Computed values

When a (11$\bar{2}$0)-oriented surface of IrPd$_{5}$ (P$\bar{6}$m2) (film thickness 4.1 Å) is calculated with vdW-DF3-opt2, the vacuum work function is 5.09 eV.
When a (111)-oriented surface of Ca$_{8}$Rh (Fm$\bar{3}$m) (film thickness 6.4 Å) is calculated with r2SCAN+SOC, the vacuum work function is 2.78 eV.
When a (010) film of CaAgGe$_{2}$ (slab thickness of about 8 Å, indexed in the ordered cell, Ag atoms nearest the surface replaced with Cd) is calculated with r2SCAN (remark: doubtful: the k-mesh, or the interpolation on it, may be too coarse), the vacuum work function is 4.00 eV.
When a (100)-oriented surface of ScPd$_{7}$Ga$_{2}$ (I4/mmm) (film thickness 4.0 Å) is calculated with r2SCAN, the vacuum work function is 4.50 eV.
We ran BLYP on a (110) film of TaOsSb (slab thickness of about 13 Å, indexed in the ordered cell, Sb atoms nearest the surface replaced with As) and found that its vacuum work function is 3.64 eV.
We ran HISS on a (10-10) film of Cu$_{7}$Zn$_{2}$ (~12 Å thick) (remark: doubtful) and found that its vacuum work function is 4.56 eV.
When a (100)-oriented surface of Ti$_{3}$GaC (P4/mbm) (film thickness 11.6 Å) is calculated with PBEsol, the vacuum work function is 2.65 eV.
When a (100)-oriented surface of Co$_{2}$PtNi$_{8}$ (C2/m) (film thickness 12.3 Å) is calculated with r2SCAN, the vacuum work function is 4.52 eV.
We ran MS-PBEl on a (11$\bar{2}$0)-oriented surface of Au$_{2}$AgInSb (P3m1) (film thickness 6.4 Å) and found that its vacuum work function is 4.45 eV.
We ran r2SCAN on a (11$\bar{2}$0)-oriented surface of Ba$_{2}$AgCu (R3m) (film thickness 4.6 Å) and found that its vacuum work function is 2.59 eV.
We ran r2SCAN on a (001) film of La$_{3}$Pt$_{3}$P$_{2}$ (slab thickness of about 8 Å, indexed in the ordered cell, Pt atoms nearest the surface replaced with Pd) and found that its vacuum work function is 3.46 eV.
We ran r2SCAN+rVV10 on SnFeLa2O6 (11-20) (R-3, no. 148) (8.7 Å slab) (remark: not the ground state; doubtful: the cell's symmetry or starting geometry may have kept it from a lower structure) and found that its vacuum work function is 4.65 eV.
We ran r2SCAN on the (110) surface of Ti2CoZn (P4/mmm) (10.6 Å film) and found that its vacuum work function is 4.28 eV.
When the (001) surface of Co2Pt4Ni3 (C2/m) (12.8 Å film) is calculated with r2SCAN, the vacuum work function is 4.91 eV.
We ran SG4 on the (110) surface of MoCu4 (I4/mmm) (7.2 Å film) and found that its vacuum work function is 4.35 eV.
When the (11-20) surface of CoPtNi2Si5 (P3m1) (5.6 Å film) is calculated with r2SCAN+rVV10, the vacuum work function is 4.84 eV.